Calculated properties

a-InGaZnO4 with interstitial O, at a site where it rests at charge 0 as a peroxide ion, with O bonded to Ga at 1.94 Å, Ga at 2.32 Å, and O bonded to Ga at 1.89 Å, Zn at 2.27 Å, Zn at 2.36 Å by HSE06 (relaxed in HSE06) (remark: a learned potential made the glass; not checked against measurements, and a related check on crystals missed; one site in one model) → U_eff -1.09 eV